DFT results

r²SCAN+rVV10 predicts that O/Cu(110) with 5.6 O atoms nm⁻² adsorbed on the originally clean surface (surface unit cell of 0.72 nm²) (remark: a rebuilt layer, which a real surface needn't reach; from a provisional projection) has a bond-averaged O-Cu ICOHP for added O atoms with Cu coordination number 4 of -2.30 eV and a mean ICOBI per O–Cu bond, added O with 4 Cu neighbors of 0.28.